Simulation summary

antipolar o-ZrO₂ (010) film (Pbca, freestanding, 8 cation layers thick), bare slab, Miller indices for a 10.1 × 5.3 × 5.1 Å cell / r2SCAN on r2SCAN+rVV10 geometries (remark: not checked against measurements) / surface formation energy (mean of both faces) 1.7 J m⁻² / relative energy ΔE referenced to monoclinic P21/c bulk 383.6 meV per cation / relative energy of the parent bulk polymorph, referenced to bulk monoclinic P21/c 39.8 meV per cation / magnitude of the vacuum-level step across the film 0.00 eV
antipolar o-HfO₂ (201) film (Pbca, freestanding, 5 cation layers thick), bare slab, Miller indices for a 10.0 × 5.2 × 5.0 Å cell / r2SCAN+rVV10 (remark: not checked against measurements; it may have no barrier to the lower form; only metastable) / surface formation energy (mean of both faces) 2.0 J m⁻² / relative energy ΔE referenced to monoclinic P21/c bulk 942.5 meV per cation / ΔE above the lowest-energy configuration found for the same film 14 meV per cation / magnitude of the vacuum-level step across the film 0.33 eV
antipolar o-Hf₀.₅Zr₀.₅O₂ (211) film (Pbca, freestanding, 5 cation layers thick), 8 H₂O adsorbed on each side of the slab per 90 Å² cell, Hf and Zr on alternating planes, indexed to a 10.0 × 5.2 × 5.1 Å bulk cell / PBEsol on r2SCAN+rVV10 geometries (remark: the same calculation in r2SCAN+rVV10 missed its lab check) / surface formation energy (mean of both faces, relative to the crystal and free H2O at 0 K) -0.3 J m⁻² / total-energy change on adsorption per H₂O added to the pristine slab (negative if stabilizing) -1.122 eV